orthorhombic W3MoSe4Te4 in Pmm2, +1% axial strain in the [001] direction; PBE+D3(BJ); directional harmonic mean hole mass ⟨1/mh*⟩⁻¹ 1.176 mₑ; E_strain 0.975 meV/atom; uniaxial tensile stress (negative in compression) 1.451 GPa
monoclinic SnGe3Si2N8 in Pm, [010], [001] shear strain component = +3%; PBE; me* 0.29 mₑ